Computed values

Hf5Te4 in I4/m, lithium substitutional on hafnium (LiHf) (13-fold site), on 1 of 15 sublattice sites; HSE06; DOS within ~0.4 eV of E_F 0.468 states/eV per atom
zeta′-Au5Sn, indium substitutional on tin (InSn), on 1 of 4 sublattice sites; PBEsol (remark: doubtful); energy of substitution -0.2 eV
(11-20) SrMgCu2Ga2 surface in P-3m1, thickness t = 8.5 Å; r2SCAN; work function Φ 3.7 eV
Pt2AuTe3 in P-3m1, S substituting for Te, 1 in 18; optPBE-vdW (remark: doubtful: it includes the strain energy of another functional's geometry); energy of substitution -0.1 eV
Ba2Pd4InSn3 in P-4m2; r2SCAN; unit-cell edge length a 4.781 Å; c-axis lattice parameter 10.73 Å
CaCu5-type SrPt5; r2SCAN+rVV10; DOS within ~0.4 eV of E_F 0.633 states/eV per atom
(001) Pt7Ag5 surface in C2/m, thickness t = 13.7 Å; PBEsol; DOS within ~0.2 eV of E_F 0.628 states/eV per atom
NiTa2S6, neutral tantalum vacancy (VTa) in a sheet, supercell of 27 atoms; AM05 (remark: doubtful); work function Φ 5.1 eV
WRu3SiGe in I4/mmm; PET-OMat-S (machine-learned potential); formation enthalpy -0.3 eV/atom
Zr6PtIn in Pm-3, hafnium substitutional on zirconium (HfZr), on 1 of 24 sublattice sites; r2SCAN; DOS within ~0.4 eV of E_F 0.968 states/eV per atom
MnTe2S6 in C2/m; rVV10; largest local magnetic moment (spin contribution) 2.755 μ_B
(100) Ru2CuO6 surface in P4_2/mnm, thickness t = 6.7 Å; BEEF-vdW; DOS within ~0.2 eV of E_F 0.662 states/eV per atom
double perovskite LiLa2MoO6, neutral lanthanum vacancy (VLa), supercell of 40 atoms; HSE06; computed width of the largest electronic gap close to E_F 2.265 eV; computed gap between the highest occupied and lowest unoccupied levels 1.629 eV; total magnetic moment per cell 1 μ_B; largest local magnetic moment (spin contribution) 0.526 μ_B
RuPt4Cu2Al in P4/mmm, neutral antisite aluminum on the ruthenium sublattice (AlRu), supercell of 32 atoms; r2SCAN; mean outward relaxation of the nearest neighbours around the defect -0.005 Å; maximum change in position of a host atom 0.035 Å
V3Al in Pm-3n, Co substituting for Al, 1 in 8; r2SCAN; unit-cell edge length a 4.763 Å; average nearest-neighbor distance at the 12-coordinate dopant site 2.613 Å; volumetric strain based on volume per atom -1.448 %
Ta2Mn3Ge in R-3m, neutral germanium vacancy (VGe), supercell of 24 atoms; PBEsol; DOS within ~0.4 eV of E_F 1.076 states/eV per atom; degree of spin polarisation around E_F 30.69 %; total magnetic moment per cell 7.362 μ_B; largest local magnetic moment (spin contribution) 1.158 μ_B
Sc3RuGa2Al2Zn in Amm2; HSE06; formation enthalpy -0.7 eV/atom
(100) ScZrSi surface in P4/nmm, thickness t = 8.0 Å; SOGGA; work function Φ 3.3 eV
(100) Zn2GaNO2 surface in Cmc2_1, thickness t = 14.4 Å; r2SCAN; IP 5.7 eV
TiMoSeTe3 in C2/m, sheet, 1 layer; rVV10; cleaving energy 0.5 J/m^2
(101) AgF2 surface in I4/mcm, thickness t = 8.6 Å; vdW-DF-cx; surface energy per unit area 0.6 J/m^2
Ba2MgO3 in C2/c; r2SCAN+D3(BJ); mean atomic volume 17 Å³ per atom
(001) PtNi2B surface in Cmcm, thickness t = 10.5 Å; r2SCAN; mean NN distance 2.052 Å; height difference between the highest and lowest nuclei in the film 9.333 Å; minimum distance between any two atoms 1.972 Å
VIrCuGa, (110) film, about 10 Å thick, with Au for the outermost Cu; BLYP; work function Φ 4.6 eV